{"formula": "beta-Ti3Au", "sg": "Pm-3n", "xc": "r²SCAN+rVV10", "remark": "the magnetic order is undecided", "maximum on-site magnetic moment [Bohr magnetons]": 0.27, "saturation magnetic polarisation Js [T]": 0.00, "absolute spin polarisation at the Fermi level [%]": 0.00, "energy advantage of parallel spin alignment over the best alternative arrangement [meV per magnetic atom]": -3}
{"formula": "YCo3B2", "sg": "P6/mmm", "xc": "r²SCAN", "maximum on-site magnetic moment [Bohr magnetons]": 0.62, "saturation magnetic polarisation Js [T]": 0.00, "absolute spin polarisation at the Fermi level [%]": 0.00, "energy advantage of parallel spin alignment over the best alternative arrangement [meV per magnetic atom]": -16}
{"formula": "VSO4", "sg": "Cmcm", "xc": "r²SCAN+U", "maximum on-site magnetic moment [Bohr magnetons]": 2.28, "saturation magnetic polarisation Js [T]": 0.00, "energy advantage of parallel spin alignment over the best alternative arrangement [meV per magnetic atom]": -31}
{"formula": "Bi3MgO6", "sg": "R-3", "xc": "r²SCAN", "maximum on-site magnetic moment [Bohr magnetons]": 0.14, "saturation magnetic polarisation Js [T]": 0.08, "absolute spin polarisation at the Fermi level [%]": 91, "energy advantage of parallel spin alignment over the best alternative arrangement [meV per magnetic atom]": 6}
{"formula": "Ca3Ru2O9", "sg": "P-1", "xc": "r²SCAN", "maximum on-site magnetic moment [Bohr magnetons]": 0.85, "saturation magnetic polarisation Js [T]": 0.00, "energy advantage of parallel spin alignment over the best alternative arrangement [meV per magnetic atom]": -21}
{"formula": "VNi15Al4", "sg": "P4/mmm", "xc": "r²SCAN", "remark": "the magnetic order is undecided", "maximum on-site magnetic moment [Bohr magnetons]": 0.38, "saturation magnetic polarisation Js [T]": 0.14, "absolute spin polarisation at the Fermi level [%]": 64, "energy advantage of parallel spin alignment over the best alternative arrangement [meV per magnetic atom]": 0.0}
{"formula": "BaSrGdBiO6", "sg": "P-1", "xc": "r²SCAN", "remark": "the magnetic order is undecided", "maximum on-site magnetic moment [Bohr magnetons]": 6.83, "saturation magnetic polarisation Js [T]": 0.00, "energy advantage of parallel spin alignment over the best alternative arrangement [meV per magnetic atom]": 0.0}
{"formula": "Co3Sn4", "sg": "C2/m", "xc": "r²SCAN", "maximum on-site magnetic moment [Bohr magnetons]": 1.56, "saturation magnetic polarisation Js [T]": 0.00, "absolute spin polarisation at the Fermi level [%]": 0.00, "energy advantage of parallel spin alignment over the best alternative arrangement [meV per magnetic atom]": -17}